Simulation summary

At the r²SCAN+SOC level, the (100) surface plane of Pt2Nb [Immm, No. 71] (4.2 Å thick) shows a surface energy γ of 2.44 J m⁻².

At the BLYP level, the (110) surface plane of VNiO4 [C2/c, No. 15] (9.0 Å thick) (remark: doubtful: it includes the strain energy of another functional's geometry) shows a surface energy γ of 0.71 J m⁻².

At the LDA level, the (110) surface plane of Zn3Pd2Ti [P4mm, No. 99] (6.7 Å thick) (remark: doubtful: it includes the strain energy of another functional's geometry) shows a surface energy γ of 1.76 J m⁻².

According to r²SCAN, the (0001) surface of U2N3 [P-3m1] (11.3 Å film) has a surface energy γ of 1.25 J m⁻².

At the HSE level, the (100) surface plane of ZnCd4S4Te [I-4m2, No. 119] (4.1 Å thick) shows a surface energy γ of 0.27 J m⁻².

At the MS1 level, the (100) surface of InAu3Sn [Pmmn] (5.5 Å film) (remark: doubtful: it includes the strain energy of another functional's geometry) shows a surface energy γ of 0.63 J m⁻².

At the LDA level, the (001) surface of Cs3H2F [Immm] (13.0 Å film) (remark: doubtful: it includes the strain energy of another functional's geometry) shows a surface energy γ of 0.26 J m⁻².

At the GGA-PBEsol level, the (110) surface plane of Zr4ScN5 [I4/m, No. 87] (5.1 Å thick) shows a surface energy γ of 2.42 J m⁻².

At the PBEsol+SOC level, the (110) surface plane of PdCo2Sc3 [P4/mmm, No. 123] (4.4 Å thick) (remark: doubtful: it includes the strain energy of another functional's geometry) shows a surface energy γ of 1.53 J m⁻².

According to vdW-DF-cx, the (001) surface of CaAuIn2 [Cmcm] (11.3 Å film) (remark: doubtful: it includes the strain energy of another functional's geometry) has a surface energy γ of 1.17 J m⁻².

At the PET-OMat-S (machine-learned potential) level, the (010) surface plane of PtHfSi [P21/m, No. 11] (7.8 Å thick) shows a surface energy γ of 2.10 J m⁻².

At the GGA-PBEsol level, the (11-20) surface of KPtO6I [P312] (5.2 Å film) shows a surface energy γ of 0.82 J m⁻².

At the MS-B86bl level, the (0001) surface plane of AlPd2Sc4 [R-3m, No. 166] (7.3 Å thick) shows a surface energy γ of 0.95 J m⁻².

At the LDA level, the (11-20) surface plane of SnPb2STe2 [P-3m1, No. 164] (6.6 Å thick) (remark: doubtful: it includes the strain energy of another functional's geometry) shows a surface energy γ of 0.60 J m⁻².

At the LDA level, the (110) surface plane of ZnCuNiRh [F-43m, No. 216] (8.2 Å thick) (remark: doubtful: it includes the strain energy of another functional's geometry) shows a surface energy γ of 2.07 J m⁻².

According to optB88-vdW, the (100) surface plane of RuZr5 [C2/m, No. 12] (15.4 Å thick) (remark: doubtful: it includes the strain energy of another functional's geometry) has a surface energy γ of 1.75 J m⁻².

At the GGA-PBEsol level, the (11-20) surface of SrCuBi [R3m] (6.9 Å film) shows a surface energy γ of 0.75 J m⁻².

According to r²SCAN, the (100) surface plane of strontium zinc oxide [Pnma, No. 62] (14.5 Å thick) (remark: doubtful: the cells may differ in a second way, such as a distortion that only some of them made, so their differences needn't come from the stated change) has a surface energy γ of 1.28 J m⁻².

At the r²SCAN+SOC level, the (10-10) surface plane of PdZr6Te2 [P-62m, No. 189] (6.7 Å thick) (remark: doubtful: it includes the strain energy of another functional's geometry) shows a surface energy γ of 1.34 J m⁻².

At the mBEEF level, the (100) surface plane of AlRh2Ti [I4/mmm, No. 139] (8.2 Å thick) (remark: doubtful: it includes the strain energy of another functional's geometry) shows a surface energy γ of 2.35 J m⁻².

According to HISS, the (10-11) surface plane of geikielite (magnesium titanate) [R-3, No. 148] (12.5 Å thick) (remark: doubtful: it includes the strain energy of another functional's geometry) has a surface energy γ of 1.51 J m⁻².

According to r²SCAN+D3(BJ), the (110) surface plane of C54 titanium disilicide [Fddd, No. 70] (8.2 Å thick) has a surface energy γ of 2.75 J m⁻².

According to GGA-PBEsol, the (0001) surface plane of hcp tin (21.3 Å thick) has a surface energy γ of 0.48 J m⁻². Measurements on Sn (I41/amd) find a mean surface energy of 0.673 J/m² (at melting point, in vacuum, zero creep).

At the r²SCAN level, the (100) surface plane of GaZnTiHf [I-4m2, No. 119] (8.2 Å thick) shows a surface energy γ of 1.77 J m⁻².

At the LDA level, the (010) surface plane of Ge3O4 [Pbam, No. 55] (20.9 Å thick) (remark: doubtful: it includes the strain energy of another functional's geometry) shows a surface energy γ of 0.53 J m⁻².

At the PET-MAD-S 1.6 (machine-learned potential) level, the (11-20) surface plane of AuScSi [P-6m2, No. 187] (4.2 Å thick) shows a surface energy γ of 1.50 J m⁻².

According to GGA-PBEsol, the (10-11) surface plane of Zn2CaSb2 [P-3m1, No. 164] (13.6 Å thick) has a surface energy γ of 0.37 J m⁻².

At the LAK level, the (101) surface plane of Be2SrP2 [I4/mmm, No. 139] (10.5 Å thick) (remark: doubtful: it includes the strain energy of another functional's geometry) shows a surface energy γ of 0.70 J m⁻².

At the HSE level, the (100) surface plane of ordered In0.8Ga0.2P [I-4m2, No. 119] (4.1 Å thick) shows a surface energy γ of 0.55 J m⁻².

According to SevenNet-0 (machine-learned potential), the (100) surface of CaAlSi [I41md] (6.3 Å film) has a surface energy γ of 0.81 J m⁻².

According to LDA, the (100) surface plane of CdBaAsF [P4/nmm, No. 129] (6.6 Å thick) (remark: doubtful: it includes the strain energy of another functional's geometry) has a surface energy γ of 0.79 J m⁻².

According to EAM (force field), the (100) surface plane of Co2Mo2W [I4mm, No. 107] (10.8 Å thick) has a surface energy γ of 2.43 J m⁻².